First-principles data

| compound | space group | case | method | remark | log10 of the solubility in B atoms per host atom (100 °C) | log10 of the solubility in B atoms per host atom (400 °C) | log10 of the solubility in B atoms per host atom (800 °C) |
|---|---|---|---|---|---|---|---|
| HfC | Fm-3m | boron interstitial defect (B_i), under 1 bar each of B2H6 and H2, if no compound forms | RPBE on rescaled r2SCAN geometries | not checked against measurements | -31.7 | -15.1 | -7.3 |